When ordered GaTe0.5Se0.5 (space group P2/m) is calculated with rev-vdW-DF2, the Voigt–Reuss–Hill shear modulus is 15.65 GPa, the Hill-averaged Young's modulus is 39.27 GPa, the highest zone-center phonon frequency of the computed cell is 284.6 cm⁻¹ and the νH is 0.254.
When the (10-10) facet of Y2PdAs2 (space group P63mc) (film thickness 7.4 Å) is calculated with r²SCAN+D3(BJ) (remark: doubtful), the DOS within ~0.2 eV of EF is 0.373 states/eV per atom.